First-principles data

Within r2SCAN, Ti4Ru in R-3m is found to have an interband ε2 (3 eV) of 21 and an interband ε2 (5 eV) of 9.6. Within r2SCAN+rVV10, TlSrSBr in R3m is found to have an electron effective mass of 1.60 electron masses. Within r2SCAN, Ba2RhNpS6 in C2/m is found to have a mean Bader charge (Ba) of 1.54 e, a mean Bader charge (Rh) of 0.62 e, a mean Bader charge (Np) of 1.94 e and a mean Bader charge (S) of -0.94 e. NaEu2Se3 in Immm was studied in r2SCAN+rVV10, where its colour CIELAB (L*) equals 51, its colour CIELAB (a*) equals 1, its colour CIELAB (b*) equals -1 and its colour CIELAB (C*) equals 2.